compound; space group; system; functional; remark; surface energy γ [J/m2]
Pt2AuZn6; C2/m; (010) surface, 3.8 Å film; HSE12s; doubtful: it includes the strain energy of another functional's geometry; 1.07
Sc3Pt2Sn3; P-62m; (10-10) surface, 12.8 Å film; r²SCAN+SOC; doubtful: it includes the strain energy of another functional's geometry; 1.43
(11-20)-oriented trigonal Hg2Cd2SSe3 surface; P3m1; slab thickness = 4.3 Å; MACE-MPA-0 (machine-learned potential); -; 0.13
(10-11)-oriented rhombohedral Sn4Ni2Pt surface; R-3m; slab thickness = 10.7 Å; PBEsol; -; 1.05